DFT results

At the DFT (r2SCAN) level, ScTiCu4 (P4/mmm) shows a highest spin moment in any atom-centred sphere of 0.37 μB.
According to r²SCAN+rVV10, Bi2Te7Cl8 (P-1) has a ΔEf of -0.71 eV/atom.